Simulation summary

Task: estimate the RPBE//rev-vdW-DF2 result for the elementary step cyclo[C(C(C)(CH3))CCC(CH)CHCH]* -> cyclo[C(C(C)(CH3))CCC(C)CHCH]* + H* on the Ru(0001) surface.
Answer: activation energy from the adsorbed reactant 0.54 eV

Q: What does optB88-vdW//rev-vdW-DF2 give for the reaction MoCpN(CO)2* → MoCp(CO)2* + N* on Mo(110) (remark: the same calculation in rev-vdW-DF2 missed its lab check; the saddle has no imaginary mode on a rigid slab)?
A: The activation energy from the adsorbed reactant is 0.90 eV.

Q: What does rev-vdW-DF2 give for CH2CH(CH2)O(ads) → CH2CHCH2(ads) + O(ads) on the Rh(211) surface (remark: this method missed its lab check)?
A: The activation energy from the adsorbed reactant is 0.31 eV.

Task: estimate the r2SCAN+rVV10//rev-vdW-DF2 result for Mo(CO)5* → Mo(CO)4* + CO* on the Si-terminated (10-11) surface of hexagonal MoSi2 (remark: the same calculation in rev-vdW-DF2 missed its lab check; the surface itself rearranges).
Answer: activation energy from the adsorbed reactant 0.46 eV

Task: estimate the RPBE//rev-vdW-DF2 result for scission of surface-bound CH2CCCHCHCHCC into surface-bound CH2CCCHCHCH and C2 on the Al/Ir termination of IrAl(110).
Answer: activation energy from the adsorbed reactant 1.28 eV

Q: What does rev-vdW-DF2 give for AlF3(ads) → AlF2(ads) + F(ads) on the Ir(111) surface (remark: this method missed its lab check)?
A: The activation energy from the adsorbed reactant is 1.07 eV and the transition-state energy referenced to the vapour-phase reactant is -0.16 eV.